Compound & Space group & System & Functional & Remark & Energy of formation [eV/atom] & experiment \\
\hline
AlB2-type chromium diboride & - & - & SevenNet-0 (machine-learned potential) & - & -0.41 & formation enthalpy -31 kcal/mol (C32, hexagonal) \\
hexagonal NbIr₃ & P6₃/mmc & - & MACE-MPA-0 (machine-learned potential) & - & -0.56 & - \\
tetragonal CrCoCuIn & P4/mmm & 2:2 superlattice & GGA-PBEsol & - & 0.21 & - \\
Rh2PtTi2Al2 & P21/m & 2 + 2 superlattice & LDA & doubtful: it includes the strain energy of another functional's geometry & -0.80 & - \\
HgZn2SeTe2 & C222 & - & HSE & - & -0.40 & - \\
Ba2Ca2Mg3Cd & Fmmm & 1 + 1 superlattice & PET-OMat-S (machine-learned potential) & - & -0.08 & - \\
trigonal Ag₂Au & P3̄m1 & - & LDA & - & -0.03 & - \\
trigonal NaCuClI & P3m1 & - & r²SCAN & - & -1.12 & - \\
orthorhombic HfPdSi & Pnma & - & optB86b-vdW & doubtful: it includes the strain energy of another functional's geometry & -0.95 & - \\
SrNiRuSi2 & I-4m2 & - & GGA-PBEsol & - & -0.64 & - \\
tetragonal Co₂Al₂SiGe & P4/nmm & 2:2 superlattice & WC & doubtful: it includes the strain energy of another functional's geometry & -0.43 & - \\
ZnSnGePAs & P1 & - & rSCAN & doubtful: it includes the strain energy of another functional's geometry & -0.06 & - \\
tetragonal CaLaTeSe & P4mm & 2:2 superlattice & PET-OMAD-S (machine-learned potential) & - & -1.70 & - \\
orthorhombic SrNi₂Ge & Pmmn & - & r²SCAN & - & -0.43 & - \\
monoclinic HfZrAl₃ & Cc & 2:2 superlattice & MACE-MPA-0 (machine-learned potential) & - & -0.47 & - \\
orthorhombic Mo₂W₂Ir₂PtAg & Pmm2 & 1:1 superlattice & GGA-PBEsol & - & -0.10 & - \\
tetragonal ordered Hf₀.₅Ti₀.₅Ir & P4/mmm & 1:1 superlattice & TPSS & - & -0.86 & - \\
monoclinic ZrSnS₂Se₂ & Cm & - & r²SCAN+D3(BJ) & - & -1.06 & - \\
tetragonal hafnium germanate (HfGeO₄) & I4₁/amd & - & LDA & doubtful: it includes the strain energy of another functional's geometry & -2.99 & - \\
orthorhombic Mn₄BC & Pbcm & 2:2 superlattice & PET-OMat-S (machine-learned potential) & - & -0.17 & - \\
Ag4Si2TeSSe4 & Pmc21 & 2 + 2 superlattice & GGA-PBEsol & - & -0.20 & - \\
orthorhombic YPtSi₂ & Cmcm & - & OFR2 & doubtful: it includes the strain energy of another functional's geometry & -1.00 & - \\
orthorhombic InBAl₄P₂Sb₄ & Pmm2 & 2:2 superlattice & GGA-PBEsol & - & -0.01 & - \\
Po₂Bi₂S & - & nanosheet & MS0 & doubtful: it includes the strain energy of another functional's geometry & -0.11 & - \\